First-principles data

r2SCAN gives ordered AlAs0.5P0.5 in P-4m2, no. 115 an energy of formation of -0.68 eV/atom.
PBEsol gives a 2D slab of MoTeSe an energy of formation of -0.43 eV/atom.
revPBE predicts that ordered Na1.5Li1.5Sb in P3m1, no. 156 (remark: doubtful: it includes the strain energy of another functional's geometry) has an energy of formation of -0.47 eV/atom.
r2SCAN gives CoIr7Sc4 in C2/m, no. 12 (remark: doubtful: it includes the strain energy of another functional's geometry) an energy of formation of -0.76 eV/atom.
PBE predicts that TiZrPb2O6 in Pmm2, no. 25 has an energy of formation of -2.37 eV/atom.
SevenNet-l3i5+D3(BJ) (machine-learned potential) gives CdSrAsCl in Pmm2, no. 25 (remark: doubtful) an energy of formation of -1.18 eV/atom.
BLYP predicts that Ti2CuAl in P4/mmm (remark: doubtful: it includes the strain energy of another functional's geometry) has an energy of formation of -0.22 eV/atom.
PBEsol gives LiAg3O2 in Pn-3m an energy of formation of -0.21 eV/atom.
PBE gives Co6SrAs4 in P-6m2, no. 187 an energy of formation of -0.32 eV/atom.
PBEsol predicts that Ta3HfO8 in P4/mmm, no. 123 (remark: doubtful: it includes the strain energy of another functional's geometry) has an energy of formation of -2.71 eV/atom.
PBE+D3(BJ) gives AgNaSe in P4/nmm, no. 129 an energy of formation of -0.62 eV/atom.
PBEsol predicts that Ge2CO6 in C2 has an energy of formation of -1.47 eV/atom.
PBE predicts that TeMoS6 in P4/mmm has an energy of formation of 0.46 eV/atom.
PBE+rVV10L predicts that ordered Sc0.75In0.25N in Pm-3m, no. 221 has an energy of formation of -1.41 eV/atom.
MACE-MPA-0 (machine-learned potential) gives NbAlPbLaO6 in F-43m, no. 216 an energy of formation of -2.69 eV/atom.
r2SCAN predicts that wurtzite CdS in P6_3mc, no. 186 has an energy of formation of -0.80 eV/atom. When it is measured, the formation enthalpy is -161.9 kJ/mol, or -0.839 eV/atom (hexagonal).